## Pb2CdO2I2, free-standing 2D crystal
hybrid DFT (HSE06) results
ionization potential: 6.25 eV

## TiGeTe4, neutral Te-on-Ti antisite in a sheet, 36-atom cell
r2SCAN+D3(BJ) results
remark: doubtful
ionization potential: 4.70 eV

## ordered Ba0.8Ca0.2Te(11-20) in No. 166, slab thickness = 4.8 Å
HISS results
ionization potential: 5.15 eV

## PaCl4 (protactinium tetrachloride) in No. 141, (001) slab, slab thickness = 13.1 Å
DFT (r2SCAN) results
ionization potential: 5.12 eV

## BaPbF6 (barium hexafluoroplumbate) in No. 148, (11-20) slab, slab thickness = 3.7 Å
DFT (PBEsol) results
ionization potential: 9.11 eV

## alpha-UO3 in P-3m1, (10-10) surface, 9.8 Å film
r2SCAN+D3(BJ) results
ionization potential: 7.56 eV

## Na5InS4 in P21/m, (001) surface, 15.6 Å film
HISS results
ionization potential: 5.19 eV

## In2GaP2As(100) in No. 119, slab thickness = 8.2 Å
DFT (PBEsol) results
ionization potential: 5.02 eV

## Sc3In2Te6(110) in No. 12, slab thickness = 11.9 Å
hybrid DFT (HSE06) results
ionization potential: 4.85 eV

## In4GaP3As2(100) in No. 44, slab thickness = 4.1 Å
HSEsol results
ionization potential: 5.82 eV

## Mg2Cd3Se2Te3 in Cm, (010) surface, 8.9 Å film
PBEsol+D3(BJ) results
ionization potential: 5.64 eV

## ordered BeSe0.5Te0.5(110) in No. 122, slab thickness = 5.7 Å
DFT (PBEsol) results
ionization potential: 5.68 eV

## Ga2Ti2O7(010) in No. 14, slab thickness = 9.8 Å
GAM results
ionization potential: 7.16 eV

## GaSF in No. 58, free-standing 2D crystal, 1 monolayer
PBEsol+D3 results
ionization potential: 8.60 eV

## Cs2TiF6 (cesium hexafluorotitanate) in No. 225, (110) slab, slab thickness = 6.4 Å
DFT (PBEsol) results
ionization potential: 8.20 eV

## K2LiInAs2(110) in No. 64, slab thickness = 4.9 Å
HSE12s results
ionization potential: 3.48 eV

## RbHg2InTe4(010) in No. 23, slab thickness = 13.2 Å
HISS+SOC results
ionization potential: 6.08 eV

## Ba2HgSbBi(100) in No. 36, slab thickness = 4.9 Å
WC results
ionization potential: 2.64 eV

## Ac2S2Te(10-11) in No. 164, slab thickness = 11.1 Å
TASK results
ionization potential: 2.57 eV

## Pb4CdS5(001) in No. 87, slab thickness = 5.9 Å
r2SCAN+rVV10 results
ionization potential: 4.82 eV

## RbBr2Cl(010) in No. 8, slab thickness = 7.7 Å
DFT (PBEsol) results
ionization potential: 5.81 eV

## Ba2CaS3(100) in No. 71, slab thickness = 4.3 Å
TASK results
ionization potential: 4.14 eV

## ordered MoSe1.75S0.25 in No. 160, free-standing 2D crystal, thickness of 2 layers
HSEsol results
remark: doubtful
ionization potential: 5.52 eV

## TlHF2(100) in No. 140, slab thickness = 5.9 Å
DFT (r2SCAN) results
ionization potential: 7.26 eV